Crystal	Symmetry	Case	Method	Remark	Defect formation enthalpy ΔHf [eV]
AsIn2Sb	P3m1	neutral In monovacancy (next to 3 As and 1 Sb), under +1% of biaxial strain in the (0001) plane, 36-atom cell, from the pure elements	revPBE	doubtful: it includes the strain energy of another functional's geometry	2.60
GeSiW	I4mm	neutral W-on-Ge antisite defect, 27-atom cell, from the pure elements	DFT-PBE	doubtful: it includes the strain energy of another functional's geometry	2.78